Calculated properties

Crystal; Space group; Case; Theory; Remark; Change in the rigid work of separation per In atom (from the pure crystal's) [eV]; Peak traction (in rigid separation, estimated at r2SCAN's peak opening) [GPa]; Relative change in the peak traction (from the pure crystal's, estimated at r2SCAN's peak opening) [%]
copper; Fm-3m, #225; brittle cleavage along a (111) sheet of In solutes occupying Cu lattice sites, indium sheet concentration 18.09/nm², equivalent to 1 in each primitive planar cell, neutral supercell, split at an interlayer distance of 2.06 Å; PBEsol on rescaled r2SCAN geometries; not checked against measurements; -0.64; 9.26; -60.9